DFT results

## rutile tin(IV) oxide, gallium dopant on a tin site (Ga_Sn), charge 0, spin 1/2, about C2v symmetry, nucleus: Sn with 6 O at 2.05 to 2.09 Å, 4.75 Å from the atom with the most spin
r²SCAN on HSE06 geometries results
remark: the isotropic part lacks core polarization
¹¹⁹Sn isotropic hyperfine parameter: 18.8 MHz
axial component b of the tin-119 hyperfine tensor (A∥ = A_iso + 2b): 0.49 MHz